Calculated properties

amorphous Zr93Nb7 oxide by r2SCAN with HSE06's shift (remark: a learned potential made the glass) => calculated optical gap E_opt from Tauc extrapolation 4.600 eV, refractive index n at λ = 633 nm 2.221
amorphous Ta55Ti38Al7 oxide by r2SCAN with HSE06's shift (remark: a learned potential made the glass) => calculated optical gap E_opt from Tauc extrapolation 4.192 eV, refractive index n at λ = 633 nm 2.190